{"formula": "Mn3Ir", "case": "(0001) film, about 8 Å thick, with Al for the outermost Mn", "xc": "PW91", "density of states N(E) averaged over approximately EF ± 0.2 eV [states/eV per atom]": 0.919}